Calculated properties

At the r²SCAN level, SnPtO4 (space group Cmmm) (+1.5% biaxial strain in the (100) plane, other dimensions held) shows an elastic strain energy of 9.720 meV atom⁻¹ and an average in-plane stress (tensile positive) of 8.647 GPa.

According to MACE-MPA-0 (machine-learned potential), LuYAsSb (space group R3m) has a single-crystal elastic constant C44 of 56.75 GPa, a Poisson's ratio from the Hill-averaged bulk and shear moduli of 0.246, an aggregate compressional wave velocity VP of 4.159 km/s, an aggregate shear-wave velocity VS of 2.415 km/s and a Debye temperature (elastic) of 267.7 K.